Simulation summary

We ran HSE06 on CaZn2As2 (space group P-3m1) and found that its calculated VBM–CBM gap is 1.30 eV.
We ran a calculation of effective masses (r²SCAN on HSE06+D3's structure, without spin-orbit coupling) on ZrSe3 (zirconium triselenide) (space group P21/m) and found that its energy separation between the VBM and the opposite-spin valence band edge is 0.00 eV.